Calculated properties

crystal & space group & system & functional & result \\
\hline
Zr3N2 & Immm & - & GGA-PBEsol & ΔH$_{f}$ -1.61 eV atom⁻¹ \\
thallium antimony disulfide (TlSbS$_{2}$) & R$\bar{3}$m & - & r²SCAN+rVV10 & electron band mass 0.18 m_0 \\
KHg$_{2}$InO$_{4}$ (potassium mercury indium oxide) & C2/m & gap: HSE06, wavelength: 589, thickness: 500 & r²SCAN & calculated Kane energy at the minimum direct band gap 0.00 eV \\
KRa3F6 & R-3m & - & r²SCAN & mean atomic volume 25.7 A^3/atom \\
MgIn$_{2}$Cl$_{4}$ (magnesium indium chloride) & I4/mmm & - & r²SCAN+rVV10 & magnetic moment per atom 0.00 Bohr magnetons per atom \\
Mg$_{2}$SiTe$_{4}$ & I$\bar{4}$ & - & r²SCAN+rVV10 & ΔH$_{f}$ -0.58 eV atom⁻¹ \\
CsTaP2 & I-42d & - & r²SCAN & ΔH$_{f}$ -0.48 eV atom⁻¹ \\
Li$_{2}$ZnMo$_{2}$N$_{4}$ (lithium zinc molybdenum nitride) & P31m & - & HSE & calculated minimum direct energy gap 0.78 eV \\
HfTaB3 & Cmcm & - & GGA-PBEsol & magnetic moment per atom 0.00 Bohr magnetons per atom \\
Na$_{3}$PdC$_{2}$ (sodium palladium carbide) & P$\bar{3}$1m & - & r²SCAN & magnetic moment per atom 0.00 Bohr magnetons per atom \\
Ni$_{2}$BeH$_{2}$ (nickel beryllium hydride) & I4/mmm & - & r²SCAN & ΔH$_{f}$ -0.10 eV atom⁻¹ \\
FeAs$_{2}$P$_{2}$ & C222$_{1}$ & - & r²SCAN & magnetic moment per atom 0.00 Bohr magnetons per atom \\
CaPt$_{2}$B (calcium platinum boride) & P6$_{2}$22 & - & r²SCAN & ΔH$_{f}$ -0.87 eV atom⁻¹ \\
NaTlO (sodium thallium oxide) & R$\bar{3}$m & - & r²SCAN+rVV10 & magnetic moment per atom 0.00 Bohr magnetons per atom \\
Rb$_{2}$KTeO$_{3}$F & Cm & - & LDA & mean atomic volume 19.6 A^3/atom \\
YTeSeS & Cmcm & - & r²SCAN+rVV10 & magnetic moment per atom 0.00 Bohr magnetons per atom \\
aluminum oxide chloride (AlOCl) & Pca2$_{1}$ & - & HSE & calculated minimum direct energy gap 5.62 eV \\
CsBeVO$_{4}$ (cesium beryllium vanadium oxide) & F$\bar{4}$3m & - & an optimally tuned hybrid (PBE-based, with a spin-orbit correction) & excess of the minimum direct energy gap over E$_{g}$ as predicted by the optimally tuned hybrid 0.16 eV \\
scandium oxide fluoride (ScOF) & Imma & - & r²SCAN & low-frequency dielectric constant 9.5 \\
CeHfO$_{4}$ (cerium hafnium oxide) & P2$_{1}$ & - & r²SCAN & low-frequency dielectric constant 32.2 \\
YCaBC$_{2}$ & P2$_{1}$/m & - & r²SCAN & ρ 3.67 g/cm^3; cohesive energy of the solid 5.98 eV atom⁻¹ \\
Na$_{2}$GeS$_{3}$ & Cmc2$_{1}$ & - & GGA-PBEsol & maximum longitudinal piezoelectric stress coefficient 0.40 C m⁻²; d$_{33}$,max 11.1 pC/N; maximum longitudinal piezoelectric voltage coefficient 131.6 mV m/N; largest shear piezoelectric strain constant 12.7 pC/N; hydrostatic piezoelectric coefficient d$_{h}$ 4.1 pC/N; highest piezoelectric coupling k² for thickness-longitudinal vibration 4.3 % \\
PtThSe (platinum thorium selenide) & P4/nmm & - & anisotropic Eliashberg theory in PBEsol & anisotropic Eliashberg T$_{c}$ 0.0 K \\
Ra2TiO4 & C2/m & - & GW (G₀W₀@r²SCAN) & calculated E$_{gap}$ 5.50 eV \\